Simulation summary

compound & system & method & remark & result \\
\hline
solid Li(C12H25Si2)(tmeda) (C12H25Si2 has SMILES C[Si](C)(C)C1=C[C-]([Si](C)(C)C)CCC1) & molecular crystal, space group Pna21, 4 formula units per primitive cell, an ordered model of a disordered crystal & rev-vdW-DF2 & this method missed its lab check on differences between like compounds; this functional's sublimation energies depend on the pseudopotentials & energy of sublimation in the static-lattice approximation 129.1 kJ mol⁻¹; sublimation enthalpy at 298 K from the static energy with a −2RT correction 124.2 kJ mol⁻¹; crystal dissociation energy into unrelaxed monomers 142.4 kJ mol⁻¹; negative of the intramolecular strain energy in the crystal -13.3 kJ mol⁻¹ \\
sublimation Ga2(C9H14N2)2(Me)2(s) → Ga2(C9H14N2)2(Me)2(g) (C9H14N2 has SMILES CC(C)(C)[N-]Cc1ccc[n-]1) & hypothetical C2/c molecular crystal with 4 formula units in the primitive cell, packing taken from the Al analog & rev-vdW-DF2 & this method missed its lab check on differences between like compounds; this functional's sublimation energies depend on the pseudopotentials & energy of sublimation in the static-lattice approximation 155.1 kJ mol⁻¹; sublimation enthalpy at 298 K from the static energy with a −2RT correction 150.1 kJ mol⁻¹; crystal dissociation energy into unrelaxed monomers 159.9 kJ mol⁻¹; negative of the intramolecular strain energy in the crystal -4.9 kJ mol⁻¹ \\
solid C24H54Ge3O3 (SMILES C[C](C)(C)[Ge]1([C](C)(C)C)[O][Ge]([C](C)(C)C)([C](C)(C)C)[O][Ge]([C](C)(C)C)([C](C)(C)C)[O]1) & molecular crystal, space group R-3c, 2 formula units per primitive cell, hypothetical packing copied from the Si analogue & r2SCAN+rVV10//rev-vdW-DF2 & the same calculation in rev-vdW-DF2 missed its lab check on differences between like compounds & energy of sublimation in the static-lattice approximation 159.4 kJ mol⁻¹; sublimation enthalpy at 298 K from the static energy with a −2RT correction 154.5 kJ mol⁻¹ \\
solid C19H46N3SbSi3 (SMILES CC(C)(C)[N]1[Sb]2[N](C(C)(C)C)[Si](C)(C)C([Si]1(C)C)[Si](C)(C)[N]2C(C)(C)C) & molecular crystal in the P21/c structure, primitive cell of 4 formula units & PBE0-D4//rev-vdW-DF2 & the same calculation in rev-vdW-DF2 missed its lab check on differences between like compounds & energy of sublimation in the static-lattice approximation 117.3 kJ mol⁻¹; sublimation enthalpy at 298 K from the static energy with a −2RT correction 112.4 kJ mol⁻¹; change in D4 dispersion energy on sublimation (static, gas minus crystal) 138.1 kJ mol⁻¹ \\
sublimation Ga2(C5H10N)2(Me)4(s) → Ga2(C5H10N)2(Me)4(g) (C5H10N has SMILES [NH-]C1CCCC1) & molecular crystal, space group P21, hypothetical packing copied from the Al analogue & rev-vdW-DF2 & this method missed its lab check on differences between like compounds; this functional's sublimation energies depend on the pseudopotentials & energy of sublimation in the static-lattice approximation 122.0 kJ mol⁻¹; Δ_subH at 298 K 118.1 kJ mol⁻¹; crystal dissociation energy into unrelaxed monomers 127.0 kJ mol⁻¹; negative of the intramolecular strain energy in the crystal -5.0 kJ mol⁻¹ \\
solid Ti(C16H29Si)(C7H7) (C16H29Si has SMILES Cc1c(C(C)C)c(C(C)C)c(C)[c-]1[Si](C)(C)C, C7H7 has SMILES C1=CC=C[CH-]C=C1) & molecular crystal, space group Cmce, 4 formula units per primitive cell, hypothetical packing copied from the Zr analogue & r2SCAN+rVV10//rev-vdW-DF2 & the same calculation in rev-vdW-DF2 missed its lab check on differences between like compounds & energy of sublimation in the static-lattice approximation 138.8 kJ mol⁻¹; sublimation enthalpy at 298 K from the static energy with a −2RT correction 133.9 kJ mol⁻¹ \\
sublimation Al2(C9H14N2)2(Me)2(s) → Al2(C9H14N2)2(Me)2(g) (C9H14N2 has SMILES CC(C)(C)[N-]Cc1ccc[n-]1) & molecular crystal in the C2/c structure, primitive cell of 4 formula units & r2SCAN-D4//rev-vdW-DF2 & the same calculation in rev-vdW-DF2 missed its lab check on differences between like compounds & energy of sublimation in the static-lattice approximation 146.2 kJ mol⁻¹; sublimation enthalpy at 298 K from the static energy with a −2RT correction 141.3 kJ mol⁻¹; change in D4 dispersion energy on sublimation (static, gas minus crystal) 87.8 kJ mol⁻¹ \\
solid Co(C12H28NP2Se2)2 (C12H28NP2Se2 has SMILES CC(C)P(=[Se])(N=P([Se-])(C(C)C)C(C)C)C(C)C) & molecular crystal in the P-1 structure, primitive cell of 2 formula units & r2SCAN+rVV10//rev-vdW-DF2 & the same calculation in rev-vdW-DF2 missed its lab check on differences between like compounds & energy of sublimation in the static-lattice approximation 213.5 kJ mol⁻¹; sublimation enthalpy at 298 K from the static energy with a −2RT correction 208.5 kJ mol⁻¹ \\
sublimation Hf2(C6H15NSi)2(NMe2)4(s) → Hf2(C6H15NSi)2(NMe2)4(g) (C6H15NSi has SMILES CC[Si]([N-2])(CC)CC) & hypothetical P21/c molecular crystal with 2 formula units in the primitive cell, packing taken from the Ti analog & rev-vdW-DF2 & this method missed its lab check on differences between like compounds; this functional's sublimation energies depend on the pseudopotentials & energy of sublimation in the static-lattice approximation 155.2 kJ mol⁻¹; Δ_subH at 298 K 152.8 kJ mol⁻¹; crystal dissociation energy into unrelaxed monomers 160.9 kJ mol⁻¹; negative of the intramolecular strain energy in the crystal -5.7 kJ mol⁻¹ \\
solid Fe(C11H18NS)(C5H5) & molecular crystal, space group P21/c, 4 formula units per primitive cell, an ordered model of a disordered crystal & PBE0-D4//rev-vdW-DF2 & the same calculation in rev-vdW-DF2 missed its lab check on differences between like compounds & energy of sublimation in the static-lattice approximation 103.4 kJ mol⁻¹; sublimation enthalpy at 298 K from the static energy with a −2RT correction 98.4 kJ mol⁻¹; change in D4 dispersion energy on sublimation (static, gas minus crystal) 117.3 kJ mol⁻¹ \\
solid Ti(C11H19N2)3(C4H6N3) (C11H19N2 has SMILES CC(C)(C)c1cc(C(C)(C)C)[n-]n1, C4H6N3 has SMILES Cc1n[n-]c(C)n1) & molecular crystal, P21/c, Z = 4 (primitive cell), ordered model of the disordered structure & r2SCAN-D4//rev-vdW-DF2 & the same calculation in rev-vdW-DF2 missed its lab check on differences between like compounds & energy of sublimation in the static-lattice approximation 162.3 kJ mol⁻¹; sublimation enthalpy at 298 K from the static energy with a −2RT correction 157.4 kJ mol⁻¹; change in D4 dispersion energy on sublimation (static, gas minus crystal) 122.4 kJ mol⁻¹ \\
sublimation 1/2 Li2(C10H18N3)2(s) → LiC10H18N3(g) (C10H18N3 has SMILES CN(C)Cc1ccc(CN(C)C)[n-]1) & molecular crystal in the P21/c structure, primitive cell of 4 formula units & rev-vdW-DF2 & this method missed its lab check on differences between like compounds; this functional's sublimation energies depend on the pseudopotentials & energy of sublimation in the static-lattice approximation 194.1 kJ mol⁻¹; sublimation enthalpy at 298 K from the static energy with a −2RT correction 189.1 kJ mol⁻¹ \\
solid Y(C14H26NO2)3 (C14H26NO2 has SMILES COCCN=C(C=C([O-])C(C)(C)C)C(C)(C)C) & molecular crystal, space group P21/c, 4 formula units per primitive cell, hypothetical packing copied from the Er analogue & rev-vdW-DF2 & this method missed its lab check on differences between like compounds; this functional's sublimation energies depend on the pseudopotentials & energy of sublimation in the static-lattice approximation 190.4 kJ mol⁻¹; sublimation enthalpy at 298 K from the static energy with a −2RT correction 185.4 kJ mol⁻¹; crystal dissociation energy into unrelaxed monomers 201.0 kJ mol⁻¹; negative of the intramolecular strain energy in the crystal -10.6 kJ mol⁻¹ \\